DFT results

formula; symmetry; case; method; result
PdNiAuIn2; P3m1; (11-20) surface, 8.8 Å film; PBEsol; N(E) within ~0.2 eV of E_F 0.479 states/eV per atom
CdO; Fm-3m; Ge substituting for Cd, 1 in 16; PBEsol; substitution energy E_sub -0.46 eV
Se4 Sn1 Zr1; Cmc21; -; HSE12s; calculated smallest direct gap 1.063 eV
P1 S2 Se3 Y6(010); C2/m; 11.8 Å thick film; r2SCAN; calculated bandgap 0.00 eV